r2SCAN+rVV10 gives MgCdTeSe in R3m a cell volume per atom of 30.4 Å3/atom. G0W0@r2SCAN, before the exciton predicts that Be2GeS4 in I-42m has a theoretical QP gap Eg (G₀W₀, no e–h interaction) of 3.66 eV.